## otherwise hydrogen-covered 4H-SiC(0001), reaction NH3(g) → NH2* + H* (dissociative adsorption) at two neighbouring top atoms (bare Si and bare Si), 0.98 nm² cell
RPBE//r2SCAN+rVV10 results
remark: r2SCAN+rVV10 missed its lab check on barriers; a spin crossing wasn't calculated
activation barrier (from the adsorbed state): 0.10 eV
reverse barrier: 1.87 eV

## chlorinated monoclinic HfO2(-111) at 2.3 terminal plus 6.9 bridging Cl per nm², etch step *HfCl3 + HCl(g) → *HfCl3-Cl + H (on 1 O) (HCl splitting its H-Cl bond), 1.31 nm² cell
HSE06-D3(BJ)//r2SCAN+rVV10 results
remark: not checked against measurements; includes the strain of a crowded layer
activation barrier (from the adsorbed state): 1.48 eV
transition-state energy (relative to the separated reactants): 1.15 eV
reverse barrier: 0.30 eV
overall barrier (largest rise from any state to a later one): 1.48 eV

## clean a-InGaZnO4, etch step CHF3(g) → CHF2 (on 1 O) + F (on 1 Ga) (CHF3 breaking its C-F bond), 1.16 nm² cell
RPBE//r2SCAN+rVV10 results
remark: not checked against measurements; a lower path may exist; one patch of a glass that a learned potential made
activation barrier (from the adsorbed state): 1.90 eV
transition-state energy (relative to the separated reactants): 1.87 eV
reverse barrier: 2.94 eV

## clean (110) surface of molybdenum, reaction benzotriazole → C6H5N3* (with its ring open), 1.12 nm² cell
rev-vdW-DF2//r2SCAN+rVV10 results
remark: r2SCAN+rVV10 missed its lab check on barriers
activation barrier (from the adsorbed state): 0.12 eV
transition-state energy (relative to the separated reactants): -3.59 eV

## clean TiN(100), reaction Si2Cl6 → SiCl3* + SiCl3*, 1.16 nm² cell
optB88-vdW//r2SCAN+rVV10 results
remark: r2SCAN+rVV10 missed its lab check on barriers; the adsorbed molecule has a nearly broken bond
activation barrier (from the adsorbed state): 0.53 eV

## clean (110) surface of tungsten, reaction phenol → C6H5O* + H* (by C-H scission), 1.13 nm² cell
RPBE//r2SCAN+rVV10 results
remark: r2SCAN+rVV10 missed its lab check on barriers
activation barrier (from the adsorbed state): 0.92 eV
transition-state energy (relative to the separated reactants): 0.04 eV

## α-cristobalite SiO2(101) with 4.9 single silanols per nm², reaction O-SiMe3* + H2O → O-H* + SiMe3(OH) (inhibitor's displacement; following O-H* + SiMe3(NMe2) → O-SiMe3* + HNMe2; the grafted Si is bonded to one O of the surface), 1.63 nm² cell
r2SCAN+rVV10 results
remark: not checked against measurements
activation barrier (from the adsorbed state): 1.68 eV
transition-state energy (relative to the separated reactants): 1.00 eV
reverse barrier (from the adsorbed products): 1.43 eV

## bare Ru(0001), reaction AcOH → C2H3O2* + H* (by C-H scission; AcOH = acetic acid), 1.01 nm² cell
rev-vdW-DF2//r2SCAN+rVV10 results
remark: r2SCAN+rVV10 missed its lab check on barriers
activation barrier (from the adsorbed state): 0.51 eV
transition-state energy (relative to the separated reactants): -0.41 eV

## H-covered Si(001)-(2×1) whose reaction site has one P atom directly underneath, reaction Si3H8(g) + H* → SiH3* + Si2H6(g) (exchange with a surface group; the molecule's Si atom gives one of its own H atoms to the leaving group, and takes the surface's) at a surface Si atom, 2.36 nm² cell
HSE06-D3(BJ)//r2SCAN+rVV10 results
remark: not checked against measurements; its electronic state is in doubt; other bonds change too
activation barrier (from the adsorbed state): 1.78 eV
transition-state energy (relative to the separated reactants): 1.11 eV
reverse barrier (from the adsorbed products): 1.86 eV
overall barrier (largest rise from any state to a later one, desorption included): 1.78 eV

## otherwise clean Si(001)-2×1 with one Ge atom in the nearest top site of the same kind that isn't bonded to the site, reaction SiH3* → SiH2* + H* (decomposition of an adsorbed fragment; the group's H moves to a surface Si atom that is three or more bonds from its site, and its Si atom bonds to a surface Ge atom that is two bonds from its site) at the two atoms of one dimer (Si-SiH3 and Si-H), 2.36 nm² cell
r2SCAN+rVV10 results
remark: this method missed its lab check on barriers; a spin crossing wasn't calculated; a structure isn't fully relaxed
activation barrier: 0.88 eV
reverse barrier: 1.32 eV

## clean (111) surface of copper, reaction Ru(EtCp)(NC4H4) → Ru(NC4H4)* + EtCp* (Ru(EtCp)(NC4H4) = (ethylcyclopentadienyl)(pyrrolyl)ruthenium), 0.88 nm² cell
rev-vdW-DF2//r2SCAN+rVV10 results
remark: r2SCAN+rVV10 missed its lab check on barriers; a lower, reacted state exists; crowded by its periodic images; the saddle may be that of another motion
activation barrier (from the adsorbed state): 2.48 eV

## β-phase Si3N4(0001) covered by 6.0 OH and 6.0 NH per nm², reaction aniline → NHPh* + H* (by N-H scission, opening one of the surface's Si-N bonds), 1.50 nm² cell
optB88-vdW//r2SCAN+rVV10 results
remark: r2SCAN+rVV10 missed its lab check on barriers; the slab has a lower form
activation barrier (from the adsorbed state): 2.80 eV
transition-state energy (relative to the separated reactants): 1.94 eV

## As2Se3 in non-crystalline form, reaction As-Se + H2O → As-OH + H-Se of one molecule with one As-Se bond, at one 2.52 Å bond picked for a low transition state, with the attacked As bonded to 3 Se, and the leaving Se to 2 As at an angle of 87° to the bond
rev-vdW-DF2 on r2SCAN+rVV10 geometries results
remark: barely checked against measurements; a learned potential made the glass; probably about 0.2 eV too low, to judge by coupled cluster on molecules
activation barrier (from the molecule's lowest state beside the bond): 0.71 eV

## α-AlF3(01-12) + 1 AlF3, ligand transfer F* + SiBr4 → Br* + SiFBr3, which hands Br to the added Al atom (originally bonded to 5 F), 1.92 nm² cell
rev-vdW-DF2//r2SCAN+rVV10 results
remark: r2SCAN+rVV10 missed its lab check on barriers; a higher saddle may lie on the way; a lower path may exist; the barrier may be largely the molecule's release from another site
activation barrier (from the adsorbed state): 1.26 eV
transition-state energy (relative to the separated reactants): 0.69 eV
reverse barrier (from the adsorbed products): 1.01 eV
overall barrier (largest rise from any state to a later one, desorption included): 1.26 eV

## adsorbate-free AlN(10-10), reaction Be (adatom) + Al (top layer) → Be (top layer) + Al (adatom) (an adatom's exchange into the top layer), 1.23 nm² cell
r2SCAN+rVV10 results
remark: not checked against measurements
activation barrier: 1.18 eV
reverse barrier: 1.70 eV

## otherwise Br-covered Si(001)-2×1, reaction Si2H6(g) → SiH3* + SiH3* (dissociative adsorption) at the two atoms of one dimer (bare Si and bare Si), 2.36 nm² cell
HSE06-D3(BJ)//r2SCAN+rVV10 with a CCSD(T) cluster correction results
remark: r2SCAN+rVV10 missed its lab check on barriers
activation barrier (from the adsorbed state): 0.88 eV
transition-state energy (relative to the separated reactants): 0.23 eV
reverse barrier: 2.89 eV
overall barrier (largest rise from any state to a later one): 0.88 eV